Simulation summary

At the rev-vdW-DF2 level, an ordered monolayer of the phosphonic acid C6H7O3P (R-PO(OH)2 → RPO3H* + H*, R = phenyl, H* on a surface anion) on bare tetragonal SrTiO3(001), TiO2-ended (grafting density 4.95 molecules/nm², 3 per simulation cell) (remark: not every molecule is bonded to the surface; protons moved, so the layer isn't quite the equation's product) shows an average number of bonds to the surface of 1.33 per molecule and a mean bond length between adsorbate O and surface Ti of 2.06 Å.

At the r2SCAN on HSE06 geometries level, a Ti-for-Ge substitution (Ti_Ge) in hexagonal germania (charge +1, spin 1/2, about C1 symmetry, nucleus: Ge with 4 O at 1.73 to 1.76 Å, 4.36 Å from the atom with the most spin) (remark: a lower, rearranged state exists) shows a CQ(⁷³Ge) of -15.6 MHz and a site spin magnetisation (Voronoi-cell integration) of -0.001 electrons.

At the LDA on r2SCAN+rVV10 geometries level, a shorted capacitor of wurtzite GaN (0001) between SrO-ended SrNbO3(001) electrodes (8 cation planes thick, cubic perovskite SrNbO3 strained to fit the film, abrupt single-domain model) (remark: not checked against measurements; an electrode reconstructed; carriers spilled into the film in r2SCAN+rVV10, so barriers and fields reflect a pinned band edge, not the interface) shows an Ez in the film (+z along the out-of-plane polarization) of -13.9 MV/cm.

According to HSE06, substitutional defect Zn_S in an unsupported 2H-WS2 sheet one monolayer thick (remark: not checked against measurements) has a formation energy in the neutral charge state with hcp Zn and α-S as references of 4.00 eV.

At the HSE06 level, the vacancy–Cl complex (V_O–Cl_O) in rhombohedral LAO (in the most stable geometry along its diffusion pathway) (remark: rough, as the host's stress is far from linear; the pair may not be bound; a rival form or path lies close; not checked against measurements) shows a relaxation volume for q = +3, EF at the VBM of 16.6 Å3 and a relaxation volume ΔV_rel of the +3 charge state, Fermi energy at the conduction band edge of 12.2 Å3.

According to r2SCAN+rVV10 on rev-vdW-DF2 geometries, an ordered monolayer of the carboxylic acid C19H38O2 (R-COOH → RCOO* + H*, R = octadecyl, H* on a surface anion) on bare wurtzite ZnO(10-10) (remark: not checked against measurements; a small difference, which magnifies errors) has a differential reaction energy per molecule from 2.98 to 3.98 molecules/nm² (negative = favorable) of -3.1 eV and a differential reaction energy per molecule from 3.98 to 4.47 molecules/nm² (negative = favorable) of -2.6 eV.

According to r2SCAN+rVV10, rock salt-type AlN:Li,P (4.17% Li, 4.17% P, relative to all cations) (0 GPa, Al44Li2P2N48 quasirandom supercell, single configuration) (remark: this method missed its lab check) has a relative energy with respect to the wurtzite phase of 325.9 meV per formula unit.

At the PBEsol level, cation-codoped polar orthorhombic HfO2 containing Sr (6.25% of cation sites) and Nb (12.5% of cation sites) (unstressed, one Hf26Nb4Sr2O64 SQS, uniform polarization inversion, SA-type oxygen displacement across the cation planes, Pbcm structure on the path) (remark: not checked against measurements) shows an activation barrier for ferroelectric switching of 147.6 meV per formula unit, an E_reversed − E_initial (dopants fixed in place) of 0.1 meV per formula unit and a Ps along c (ΔP/2) of 71.8 μC cm⁻².

According to HSE06, a Li interstitial defect (Li_i) in normal spinel magnesium aluminate (remark: a lower state may be missing; this method missed its lab check) has a max. stable charge state q of 1 e and a lowest stable net charge of 0.00 e.

According to r²SCAN, an O atom (bonded to 1 In and 3 Zn; 2.38 Å from the defect) at an O vacancy (charge +2; the missing O was bonded to 1 Ga and 2 Zn; nearest metals Zn at 2.0 Å, Ga at 2.4 Å, Zn at 2.7 Å, Zn at 2.8 Å and Ga at 3.3 Å) in amorphous indium gallium zinc oxide with an atomic ratio of In:Ga:Zn = 2:1:3 (remark: not checked against measurements; a learned potential made the glass; includes a lasting rearrangement of the glass; without the cell's charged background, about 0.2 eV higher per unit of positive charge; with the core hole its sign may differ) has an initial-state ΔBE(O 1s) vs. the O mean in the defect-free film of 0.47 eV and an initial-state oxygen 1s core-electron binding energy minus that of the same atom without the defect of 0.55 eV.

According to TASK, missing N atom near the interface of a Si3N4 film on Si(111) (3-coordinated site (all Si) in amorphous Si3N4, 3.2 Å away from interface 1) (remark: one site in one model; the same calculation in HSE06 missed its lab check) has a Fermi energy relative to the Si VBM at which charge states +1 and 0 are equally stable of 0.07 eV and a Fermi energy relative to the Si VBM at which charge states 0 and -1 are equally stable of 0.67 eV.

According to PBEsol on HSE06 geometries, the Ti–C complex (Ti_Al–C_N) in aluminum nitride (AlN) (charge -1, spin 1/2, about Cs symmetry, nucleus: Al with 1 C at 1.89 Å and 3 N at 1.90 to 1.91 Å, 3.14 Å from the atom with the most spin, mean of 2 alike) has an e²qQ/h of ²⁷Al of -6.99 MHz and a site spin magnetisation (Voronoi-cell integration) of 0.005 electrons.

At the r2SCAN+rVV10 level, the band of the bend of CH bonded to two C and Hf (mixed with the C-C stretch of CH bonded to two C and Hf; the highest in wavenumber of 6 such; one mode per cell) at the reacting site after the step Si-H* + Hf(MeCp)2Me(OMe) → Si-Hf(MeCp)2(OMe)* + CH4 on dimerized Si(100) slab (2×1 reconstruction, one terminal H per dimer atom) (in-plane cell area of 1.2 nm²) (remark: not checked against measurements; the product may have lower forms) shows a surface-normal component of the infrared intensity per cell of 0.0 km/mol.

According to harmonic transition-state theory on optB88-vdW//rev-vdW-DF2, the reaction HCN* → CN* + H* on Al/Ir-terminated IrAl(110) precovered with 15.6 Al per nm² (1.02 nm² cell) (remark: the same calculation in rev-vdW-DF2 missed its lab check on clean surfaces' barriers) has a log10 of the forward rate constant in s⁻¹ at 200 °C of -5.7, a log10 of the forward rate constant in s⁻¹ at 300 °C of -2.4, a log10 of the forward rate constant in s⁻¹ at 400 °C of -0.1 and a base-10 logarithm of the reactive sticking coefficient at 300 °C of -3.8.

At the HSE06 level, W on Ga's site with added H near the interface of amorphous SiO2 on β-Ga2O3(-201) (2.6 Å inside β-phase Ga2O3 from interface #1) (remark: one site in one model; includes a wider rearrangement of the stack; its depth differs with its charge; not checked against measurements) shows a Fermi-level position of the +2/+1 charge-state crossover above the β-Ga2O3 VBM of 3.03 eV and a Fermi-level position of the +1/0 charge-state crossover above the β-Ga2O3 VBM of 4.06 eV.

At the LAK on r2SCAN geometries level, an O atom (bonded to 2 In and 1 Zn; 3.52 Å from the defect) at an O vacancy holding one H (charge +1; as H on metal; the missing O was bonded to 3 In; nearest metals In at 1.9 Å, In at 2.3 Å, In at 2.6 Å, Zn at 3.3 Å and Zn at 3.3 Å) in amorphous indium zinc oxide with an atomic In:Zn ratio of 1:1 (remark: such values missed their lab check; a learned potential made the glass; includes a lasting rearrangement of the glass) shows a NQCC C_Q for ¹⁷O of 4.93 MHz.